Computed values

DFT-PBEsol run on diffusion of the W vacancy along the (211) twin boundary in C11b WSi2 (remark: not checked against measurements; may depend on the cell's width) finished: ΔE_seg (reference: same defect in bulk WSi2, negative = segregation favored) = -0.43 eV